DFT results

crystal & symmetry & theory & remark & result \\
\hline
scheelite-type silver pertechnetate & I4$_1$/a & r2SCAN with spin–orbit coupling & - & intrinsic carrier concentration at 900 K 3.1e+16 cm^-3 \\
YAuPb & F-43m & r2SCAN with spin–orbit coupling & The undoped crystal's own electrons and holes change the coefficient by 10 μV/K or more up to 10²⁰ per cm³ at 300 K, up to 10²⁰ at 600 K and up to 10²⁰ at 900 K, and the second set's often at heavier doping and lower temperature too. Those values, of which some even have their sign reversed, hang on the overlap, and on giving electrons and holes the same relaxation time. r2SCAN can close a real gap. HSE06 gives these bands no gap & intrinsic carrier concentration at room temperature 6.7e+19 cm^-3; intrinsic carrier concentration at 600 K 1e+20 cm^-3; intrinsic carrier concentration at 900 K 1.5e+20 cm^-3 \\
α-tin monosulfide & - & r2SCAN with spin–orbit coupling & The undoped crystal's own electrons and holes change the coefficient by 10 μV/K or more up to 10¹⁸ per cm³ at 900 K, and the second set's often at heavier doping and lower temperature too. Those values hang on the gap, and on giving electrons and holes the same relaxation time. r2SCAN usually makes a gap too narrow. HSE06 gives these bands a gap of 1.17 eV & intrinsic carrier concentration at 600 K 3.5e+15 cm^-3; intrinsic carrier concentration at 900 K 1.7e+17 cm^-3 \\
Ag1 Ba4 O12 Sb3 & Im-3m & HSE06 with spin–orbit coupling & - & intrinsic carrier concentration at 900 K 3.4e+16 cm^-3 \\